| formula | symmetry | case | theory | remark | result |
|---|---|---|---|---|---|
| ScAgTe2 | P2/m | - | DFT-LDA | - | calculated E<sub>g</sub> 0.24 eV |
| AuNb<sub>2</sub>C | Cmcm | - | hybrid DFT (HSE06) | - | calculated E<sub>g</sub> 0.00 eV |
| IrPtNi3Al5 | P4mm | (110) surface, 4.1 Å film | DFT (r2SCAN) | - | workfunction 4.93 eV |
| Yb2Au2Pb | P4/mbm | Sn substituting for Pb, 1 in 6 | hybrid DFT (HSE06) | - | D(E) averaged from about 0.4 eV below to about 0.4 eV above E<sub>F</sub> 0.376 states/eV per atom |
| La<sub>3</sub>NPBi(010) | P2<sub>1</sub>/m | 4.3 Å thick | optPBE-vdW | doubtful: it includes the strain energy of another functional's geometry | E<sub>surf</sub> 0.80 J m⁻² |
| SnCd<sub>2</sub>GeAs<sub>4</sub>(100) | I-42m | 14.7 Å thick | r2SCAN+D3(BJ)-ATM | - | conduction band minimum below the vacuum level 4.90 eV |
| PoGa2Se4 | I4/m | (100) surface, 11.3 Å film | LAK | - | valence band maximum below the vacuum level 5.77 eV |
| rock salt uranium antimonide(110) | - | 8.6 Å thick | DFT-LDA | - | workfunction 3.91 eV |